{"compound": "PrHoS3", "space_group": "Cmcm", "method": "r²SCAN", "volume [Å^3/atom]": 23.9}
{"compound": "CeCoAl4", "space_group": "#51", "method": "r²SCAN", "volume [Å^3/atom]": 17.5}